compound  symmetry  case  theory  density of states within about 0.4 eV of the Fermi energy [states/eV per atom]  spin polarisation near the Fermi level [%]  total spin magnetic moment of the cell [Bohr magnetons]  maximum spin magnetic moment on a single atom [Bohr magnetons]
NiAsS  P213  neutral Ni-on-As antisite, 24-atom cell  GGA-PBEsol  0.590  -3.21  0.459  0.285